Simulation summary

Ca3Pd2Sn3 in P-1, neutral Vac_Sn center (3-fold site), 32-atom cell by HISS -> average DOS within approximately ±0.4 eV of the Fermi level 0.317 states/eV per atom
Mn12SiGe3 in Pm-3m by DFT-r2SCAN (remark: doubtful: the cells may be in different spin or electronic states, so their differences needn't come from the stated change) -> average DOS within approximately ±0.4 eV of the Fermi level 0.596 states/eV per atom, spin polarization around the Fermi energy 32.59 %, largest single-site spin moment (m_max) 3.267 μ_B, mixing enthalpy with respect to Fm-3m Mn3Ge and Fm-3m Mn3Si 6.164 meV per atom
Co3Ag2Cu3 in Cm, neutral Cu vacancy (next to 2 Ag, 6 Co and 4 Cu), 24-atom cell by HSE12 -> average DOS within approximately ±0.4 eV of the Fermi level 0.240 states/eV per atom
MoCo3 in I4/mmm, neutral Vac_Mo center, 32-atom cell by SOGGA -> average DOS within approximately ±0.4 eV of the Fermi level 1.246 states/eV per atom, spin polarization around the Fermi energy -28.45 %, net spin magnetic moment per cell 18.93 μ_B, largest single-site spin moment (m_max) 1.317 μ_B